Relaxed structures from a DFT study of Pd on Si's site at the Lomer edge dislocation in Si (Fd-3m)

They can include metastable forms and reference structures, such as a clean host or a free molecule. Learned potentials proposed many of the starting structures, and made any amorphous part.

The defect in the dipole's cell (PdSi559), relaxed in r2SCAN:
560
Lattice="19.118 -19.3038 -1.9265 19.1181 19.3038 1.9234 0 0 15.3992" pbc="T T T"
Si 19.197 -17.247 -0.002
Si 21.213 -15.864 -0.002
Si 17.389 -15.839 -0.002
Si 15.895 -11.674 -0.001
Si 19.628 -11.735 -0.002
Si 23.467 -11.73 -0.002
Si 12.13 -11.55 -0.002
Si 25.448 -10.367 -0.002
Si 10.193 -10.293 -0.001
Si 14.053 -10.284 -0.001
Si 17.784 -10.312 -0.001
Si 21.551 -10.34 -0.002
Si 8.271 -6.476 0
Si 12.117 -6.467 -0.001
Si 15.836 -6.29 -0.001
Si 19.54 -6.181 -0.002
Si 23.408 -6.163 -0.002
Si 27.368 -6.049 -0.002
Si 31.28 -6.035 -0.002
Si 10.192 -5.24 0
Si 6.489 -5.026 0
Si 13.9 -5.015 -0.001
Si 17.592 -4.793 -0.002
Si 21.406 -4.796 -0.002
Si 25.317 -4.757 -0.002
Si 33.341 -4.74 -0.002
Si 29.323 -4.574 -0.002
Si 9.002 -1.245 -0.001
Si 11.384 -1.243 0
Si 5.409 -0.767 0
Si 22.781 -0.793 -0.002
Si 1.54 -0.71 0
Si 14.975 -0.746 -0.001
Si 35.906 -0.666 -0.003
Si 26.706 -0.564 -0.002
Si 18.903 -0.529 -0.001
Si 31.967 -0.543 -0.003
Si 20.175 2.073 1.824
Si 18.848 -18.591 1.924
Si 17.578 -14.482 1.923
Si 21.392 -14.493 1.923
Si 19.529 -13.102 1.923
Si 23.392 -13.132 1.923
Si 15.826 -12.986 1.924
Si 10.195 -9.012 1.924
Si 14.056 -8.998 1.923
Si 17.786 -8.974 1.923
Si 21.553 -8.948 1.923
Si 25.452 -8.933 1.923
Si 29.316 -8.93 1.925
Si 8.259 -7.752 1.926
Si 12.126 -7.744 1.924
Si 15.9 -7.607 1.921
Si 19.631 -7.552 1.921
Si 23.474 -7.565 1.923
Si 27.384 -7.489 1.926
Si 10.195 -3.994 1.925
Si 6.583 -3.725 1.925
Si 13.813 -3.711 1.922
Si 17.423 -3.396 1.892
Si 21.253 -3.417 1.918
Si 25.219 -3.386 1.943
Si 33.469 -3.341 1.923
Si 29.329 -3.115 1.927
Si 8.505 -2.48 1.924
Si 11.884 -2.477 1.925
Si 4.986 -2.101 1.925
Si 15.406 -2.08 1.918
Si 23.152 -2.076 1.918
Si 19.257 -1.979 1.894
Si 35.573 -2.02 1.922
Si 27.089 -1.909 1.925
Si 31.576 -1.895 1.923
Si 7.931 1.896 1.924
Si 12.429 1.9 1.925
Si 3.934 2.022 1.925
Si 16.41 2.047 1.927
Si 24.103 2.056 1.893
Si 34.521 2.103 1.922
Si 27.621 2.471 1.916
Si 31.005 2.485 1.925
Si 10.181 3.113 1.924
Si 6.038 3.344 1.924
Si 14.313 3.356 1.928
Si 22.085 3.384 1.866
Si 18.23 3.486 1.928
Si 25.685 3.699 1.915
Si 32.926 3.729 1.924
Si 29.308 3.991 1.921
Si 8.254 7.485 1.924
Si 12.124 7.486 1.925
Si 16.023 7.583 1.928
Si 19.875 7.562 1.923
Si 23.608 7.615 1.922
Si 27.38 7.743 1.922
Si 10.191 8.927 1.925
Si 14.047 8.943 1.926
Si 17.951 8.957 1.925
Si 21.721 8.98 1.923
Si 25.454 9.002 1.924
Si 23.68 12.99 1.923
Si 16.113 13.136 1.925
Si 19.976 13.106 1.924
Si 18.114 14.497 1.924
Si 21.928 14.485 1.924
Si 19.197 -17.247 3.848
Si 21.213 -15.864 3.848
Si 17.389 -15.838 3.848
Si 15.895 -11.673 3.849
Si 19.627 -11.734 3.848
Si 23.467 -11.73 3.848
Si 12.128 -11.551 3.848
Si 25.447 -10.367 3.848
Si 14.052 -10.284 3.847
Si 17.784 -10.31 3.848
Si 21.55 -10.34 3.847
Si 12.118 -6.468 3.848
Si 15.844 -6.278 3.835
Si 19.537 -6.18 3.844
Si 23.406 -6.163 3.848
Si 31.28 -6.035 3.85
Si 6.49 -5.027 3.85
Si 13.901 -5.014 3.846
Si 17.602 -4.773 3.828
Si 21.403 -4.797 3.842
Si 33.341 -4.74 3.848
Si 8.999 -1.245 3.849
Si 11.381 -1.245 3.85
Si 5.408 -0.767 3.85
Si 14.971 -0.756 3.847
Si 1.539 -0.709 3.85
Si 18.844 -0.697 3.845
Si 22.734 -0.683 3.807
Si 35.904 -0.665 3.847
Si 26.674 -0.55 3.843
Si 31.964 -0.542 3.847
Si 7.542 0.544 3.849
Si 12.833 0.549 3.848
Si 3.601 0.668 3.85
Si 16.775 0.682 3.841
Si 20.654 0.712 3.769
Si 24.533 0.757 3.839
Si 34.097 0.769 3.847
Si 28.124 1.245 3.846
Si 30.506 1.247 3.847
Si 10.185 4.574 3.85
Si 6.165 4.742 3.849
Si 21.899 4.768 3.82
Si 25.603 5.007 3.838
Si 33.017 5.03 3.848
Si 29.311 5.239 3.845
Si 8.226 6.037 3.85
Si 19.969 6.185 3.842
Si 23.66 6.272 3.826
Si 27.384 6.464 3.844
Si 31.232 6.477 3.846
Si 21.722 10.315 3.848
Si 25.453 10.286 3.849
Si 19.879 11.738 3.849
Si 23.612 11.676 3.848
Si 22.118 15.841 3.849
Si 18.294 15.867 3.849
Si 20.31 17.25 3.849
Si 8.27 -6.48 3.852
Si 27.369 -6.052 3.859
Si 10.192 -5.242 3.85
Si 25.319 -4.764 3.862
Si 29.322 -4.575 3.851
Si 14.201 4.749 3.854
Si 18.083 4.831 3.863
Si 12.144 6.04 3.852
Si 16.087 6.184 3.855
Si 17.954 10.346 3.85
Si 14.055 10.374 3.852
Si 16.038 11.734 3.85
Si 12.131 11.823 3.851
Si 20.303 2.051 5.743
Si 18.848 -18.591 5.773
Si 17.578 -14.481 5.773
Si 21.392 -14.493 5.773
Si 19.529 -13.102 5.773
Si 23.392 -13.133 5.772
Si 15.826 -12.986 5.774
Si 10.193 -9.014 5.773
Si 14.058 -8.992 5.768
Si 17.785 -8.971 5.771
Si 21.551 -8.948 5.772
Si 25.45 -8.932 5.774
Si 29.316 -8.931 5.777
Si 8.252 -7.763 5.774
Si 12.125 -7.744 5.772
Si 15.904 -7.598 5.764
Si 23.471 -7.565 5.772
Si 19.629 -7.549 5.771
Si 27.384 -7.491 5.78
Si 10.192 -3.994 5.774
Si 6.581 -3.725 5.774
Si 13.806 -3.716 5.773
Si 17.393 -3.444 5.769
Si 21.22 -3.43 5.769
Si 25.168 -3.342 5.769
Si 33.465 -3.34 5.772
Si 29.316 -3.11 5.772
Si 8.503 -2.479 5.774
Si 11.88 -2.478 5.774
Si 4.985 -2.101 5.775
Si 15.4 -2.089 5.771
Si 19.206 -2.042 5.771
Si 23.056 -2.011 5.76
Si 35.57 -2.019 5.772
Si 27.062 -1.894 5.772
Si 31.57 -1.892 5.772
Si 7.934 1.895 5.774
Si 12.442 1.896 5.774
Si 3.935 2.022 5.774
Si 16.443 2.025 5.772
Si 24.107 2.087 5.766
Si 34.521 2.103 5.772
Si 27.626 2.479 5.771
Si 31.002 2.48 5.772
Si 10.187 3.111 5.774
Si 6.04 3.344 5.774
Si 14.335 3.345 5.774
Si 18.285 3.438 5.767
Si 22.116 3.445 5.764
Si 25.699 3.716 5.77
Si 32.924 3.727 5.772
Si 29.314 3.996 5.773
Si 8.254 7.484 5.775
Si 12.125 7.485 5.777
Si 16.027 7.577 5.78
Si 19.877 7.553 5.771
Si 23.597 7.592 5.76
Si 27.377 7.739 5.77
Si 10.192 8.927 5.777
Si 14.05 8.94 5.778
Si 17.953 8.951 5.773
Si 21.722 8.974 5.77
Si 25.444 8.988 5.766
Si 29.308 9.009 5.771
Si 23.68 12.988 5.774
Si 16.114 13.136 5.775
Si 19.977 13.105 5.775
Si 18.114 14.496 5.774
Si 21.929 14.484 5.774
Si 19.197 -17.247 7.698
Si 21.213 -15.864 7.697
Si 17.389 -15.838 7.698
Si 15.895 -11.67 7.698
Si 19.626 -11.733 7.698
Si 23.465 -11.73 7.697
Si 12.133 -11.545 7.699
Si 25.446 -10.368 7.697
Si 10.192 -10.293 7.7
Si 14.058 -10.274 7.698
Si 17.783 -10.307 7.698
Si 21.549 -10.339 7.697
Si 8.268 -6.481 7.696
Si 12.115 -6.469 7.698
Si 15.831 -6.296 7.698
Si 19.533 -6.183 7.698
Si 23.399 -6.162 7.697
Si 27.353 -6.034 7.697
Si 31.275 -6.032 7.697
Si 10.189 -5.243 7.697
Si 6.488 -5.027 7.698
Si 13.898 -5.017 7.698
Si 17.583 -4.801 7.698
Si 21.399 -4.798 7.698
Si 25.29 -4.734 7.697
Si 33.338 -4.739 7.697
Si 29.315 -4.57 7.697
Si 8.999 -1.245 7.698
Si 11.381 -1.245 7.699
Si 5.408 -0.767 7.699
Si 14.973 -0.76 7.698
Si 1.538 -0.709 7.699
Si 18.847 -0.703 7.698
Si 22.723 -0.67 7.698
Si 35.903 -0.665 7.697
Si 26.668 -0.546 7.698
Si 31.963 -0.542 7.697
Si 7.542 0.544 7.699
Si 12.836 0.546 7.699
Si 3.601 0.668 7.699
Si 16.781 0.673 7.698
Si 20.657 0.708 7.698
Si 24.531 0.763 7.698
Si 34.097 0.769 7.697
Si 28.122 1.246 7.697
Si 30.505 1.247 7.698
Si 10.189 4.572 7.699
Si 6.165 4.742 7.699
Si 14.212 4.74 7.699
Si 18.109 4.803 7.698
Si 21.919 4.801 7.698
Si 25.607 5.015 7.698
Si 33.017 5.029 7.697
Si 29.316 5.242 7.698
Si 8.227 6.036 7.699
Si 12.151 6.035 7.699
Si 16.105 6.166 7.699
Si 19.974 6.188 7.698
Si 23.674 6.294 7.698
Si 27.389 6.468 7.698
Si 31.236 6.481 7.698
Si 17.957 10.342 7.699
Si 21.724 10.309 7.698
Si 25.444 10.269 7.698
Si 14.054 10.375 7.7
Si 16.039 11.732 7.699
Si 19.88 11.734 7.698
Si 23.612 11.672 7.698
Si 12.131 11.823 7.7
Si 22.116 15.841 7.698
Si 18.292 15.868 7.699
Si 20.308 17.25 7.698
Si 18.849 -18.592 9.623
Si 17.577 -14.481 9.622
Si 21.391 -14.493 9.622
Si 19.529 -13.102 9.622
Si 23.392 -13.133 9.622
Si 15.826 -12.984 9.622
Si 10.196 -9.011 9.624
Si 14.06 -8.991 9.628
Si 17.786 -8.972 9.625
Si 21.551 -8.948 9.623
Si 25.45 -8.933 9.621
Si 29.316 -8.932 9.617
Si 8.26 -7.752 9.623
Si 12.127 -7.742 9.625
Si 15.905 -7.598 9.632
Si 23.471 -7.565 9.622
Si 19.629 -7.549 9.625
Si 27.384 -7.492 9.615
Si 10.19 -3.996 9.622
Si 6.581 -3.725 9.623
Si 13.806 -3.716 9.624
Si 17.393 -3.443 9.627
Si 21.221 -3.43 9.626
Si 25.168 -3.342 9.626
Si 33.465 -3.341 9.622
Si 29.317 -3.11 9.622
Si 8.502 -2.479 9.623
Si 11.879 -2.48 9.623
Si 4.984 -2.101 9.624
Si 15.4 -2.09 9.625
Si 19.206 -2.042 9.625
Si 23.056 -2.011 9.636
Si 35.57 -2.019 9.621
Si 27.063 -1.895 9.623
Si 31.57 -1.893 9.622
Si 7.934 1.895 9.624
Si 12.442 1.896 9.623
Si 3.935 2.022 9.624
Si 16.443 2.025 9.624
Si 24.107 2.087 9.63
Si 34.521 2.103 9.621
Si 27.625 2.478 9.623
Si 31.002 2.48 9.623
Si 10.187 3.111 9.623
Si 6.04 3.343 9.623
Si 14.336 3.345 9.624
Si 18.285 3.438 9.629
Si 22.117 3.445 9.633
Si 25.699 3.716 9.625
Si 32.924 3.727 9.622
Si 29.313 3.995 9.623
Si 8.254 7.484 9.623
Si 12.128 7.482 9.622
Si 16.028 7.576 9.617
Si 19.878 7.553 9.626
Si 23.598 7.592 9.636
Si 27.378 7.74 9.625
Si 10.195 8.921 9.623
Si 14.051 8.939 9.62
Si 17.954 8.951 9.625
Si 21.723 8.974 9.626
Si 25.445 8.988 9.63
Si 23.679 12.988 9.622
Si 16.112 13.136 9.623
Si 19.976 13.105 9.622
Si 18.113 14.496 9.623
Si 21.928 14.484 9.622
Si 20.303 2.051 9.653
Si 19.197 -17.247 11.547
Si 21.213 -15.864 11.547
Si 17.389 -15.839 11.547
Si 15.895 -11.673 11.548
Si 19.627 -11.734 11.547
Si 23.466 -11.73 11.547
Si 12.13 -11.55 11.549
Si 25.447 -10.367 11.546
Si 10.193 -10.292 11.549
Si 14.053 -10.284 11.549
Si 17.784 -10.31 11.548
Si 21.55 -10.34 11.547
Si 8.273 -6.476 11.549
Si 12.119 -6.466 11.55
Si 23.406 -6.163 11.547
Si 27.37 -6.052 11.536
Si 31.28 -6.037 11.544
Si 10.193 -5.239 11.549
Si 6.49 -5.026 11.549
Si 25.319 -4.764 11.532
Si 33.341 -4.74 11.546
Si 29.323 -4.577 11.544
Si 8.999 -1.246 11.548
Si 11.381 -1.246 11.548
Si 5.408 -0.767 11.549
Si 14.972 -0.756 11.549
Si 1.539 -0.71 11.549
Si 35.904 -0.665 11.546
Si 31.964 -0.542 11.547
Si 7.542 0.544 11.549
Si 12.833 0.548 11.549
Si 3.602 0.668 11.549
Si 34.098 0.769 11.546
Si 28.124 1.245 11.548
Si 30.506 1.247 11.548
Si 10.185 4.573 11.548
Si 6.164 4.742 11.548
Si 14.202 4.747 11.545
Si 18.083 4.831 11.534
Si 33.018 5.031 11.545
Si 29.313 5.241 11.549
Si 8.225 6.037 11.548
Si 12.145 6.038 11.546
Si 16.087 6.183 11.542
Si 31.234 6.479 11.546
Si 17.955 10.346 11.547
Si 21.723 10.315 11.548
Si 25.454 10.286 11.547
Si 14.055 10.373 11.545
Si 16.038 11.734 11.547
Si 19.879 11.738 11.547
Si 23.612 11.676 11.547
Si 12.131 11.822 11.545
Si 22.116 15.841 11.547
Si 18.292 15.867 11.548
Si 20.308 17.25 11.547
Si 15.845 -6.277 11.562
Si 19.537 -6.18 11.552
Si 13.902 -5.014 11.551
Si 17.602 -4.773 11.568
Si 21.403 -4.797 11.553
Si 18.844 -0.697 11.551
Si 22.734 -0.683 11.589
Si 26.674 -0.551 11.552
Si 16.775 0.682 11.555
Si 20.654 0.713 11.627
Si 24.534 0.757 11.557
Si 21.899 4.768 11.577
Si 25.603 5.007 11.557
Si 19.97 6.185 11.555
Si 23.661 6.273 11.57
Si 27.384 6.464 11.551
Si 18.85 -18.592 13.473
Si 17.578 -14.482 13.472
Si 21.392 -14.493 13.472
Si 19.529 -13.102 13.472
Si 23.392 -13.132 13.472
Si 15.826 -12.987 13.473
Si 10.195 -9.011 13.474
Si 14.056 -8.998 13.473
Si 17.786 -8.974 13.474
Si 21.553 -8.948 13.472
Si 25.451 -8.933 13.472
Si 29.316 -8.93 13.47
Si 8.259 -7.752 13.474
Si 12.126 -7.743 13.474
Si 15.901 -7.607 13.475
Si 19.631 -7.552 13.474
Si 23.474 -7.565 13.472
Si 27.384 -7.489 13.469
Si 10.196 -3.992 13.474
Si 6.583 -3.724 13.474
Si 13.814 -3.711 13.476
Si 17.424 -3.396 13.503
Si 21.253 -3.416 13.477
Si 25.219 -3.386 13.452
Si 33.469 -3.342 13.472
Si 29.329 -3.116 13.468
Si 8.505 -2.479 13.474
Si 11.885 -2.476 13.474
Si 4.986 -2.101 13.474
Si 15.407 -2.08 13.479
Si 23.152 -2.076 13.478
Si 19.258 -1.979 13.503
Si 35.573 -2.02 13.471
Si 27.089 -1.909 13.47
Si 31.576 -1.895 13.472
Si 7.931 1.895 13.473
Si 12.429 1.899 13.472
Si 3.934 2.022 13.474
Si 16.41 2.047 13.47
Si 24.104 2.056 13.503
Si 34.521 2.103 13.471
Si 27.623 2.472 13.477
Si 31.005 2.485 13.47
Si 10.18 3.112 13.473
Si 6.038 3.344 13.473
Si 14.313 3.355 13.47
Si 22.086 3.385 13.531
Si 18.23 3.486 13.469
Si 25.686 3.7 13.48
Si 32.926 3.729 13.469
Si 29.309 3.992 13.473
Si 8.254 7.484 13.473
Si 12.124 7.486 13.472
Si 16.023 7.583 13.469
Si 19.875 7.562 13.474
Si 23.608 7.615 13.474
Si 27.38 7.743 13.473
Si 10.191 8.927 13.471
Si 14.047 8.943 13.471
Si 17.951 8.957 13.473
Si 21.721 8.98 13.473
Si 25.453 9.002 13.472
Si 23.681 12.99 13.472
Si 16.113 13.136 13.473
Si 19.976 13.106 13.473
Si 18.114 14.496 13.473
Si 21.928 14.485 13.473
Si 20.176 2.074 13.572
Si 7.542 0.544 15.399
Si 12.832 0.554 15.399
Si 3.602 0.668 15.399
Si 16.768 0.712 15.398
Pd 20.833 0.715 15.398
Si 24.552 0.683 15.397
Si 34.099 0.768 15.396
Si 28.143 1.235 15.396
Si 30.519 1.253 15.397
Si 10.183 4.574 15.398
Si 6.164 4.742 15.398
Si 14.199 4.75 15.398
Si 18.072 4.845 15.398
Si 21.922 4.817 15.398
Si 25.607 5.013 15.397
Si 33.018 5.028 15.396
Si 29.314 5.24 15.397
Si 8.225 6.038 15.398
Si 12.142 6.041 15.398
Si 16.081 6.192 15.398
Si 19.965 6.194 15.398
Si 23.68 6.303 15.398
Si 27.388 6.466 15.397
Si 31.234 6.477 15.396
Si 17.954 10.347 15.398
Si 21.722 10.317 15.398
Si 25.453 10.286 15.398
Si 14.054 10.374 15.398
Si 16.037 11.734 15.398
Si 19.878 11.739 15.398
Si 23.612 11.677 15.398
Si 12.131 11.823 15.398
Si 22.118 15.841 15.398
Si 18.294 15.867 15.398
Si 20.31 17.25 15.398
